| Crystal | System | Method | Remark | Formation plus migration energy for long-range diffusion, from the lowest-energy site, charge state +2 [eV] |
|---|---|---|---|---|
| O-vacancy defect in low-density a-InGaZnO$_{4}$ (5.24 g cm⁻³) | mean over samples, Fermi level at the conduction band minimum, against ½O2 | HISS | a learned potential made the glass; not checked against measurements | 5.10 |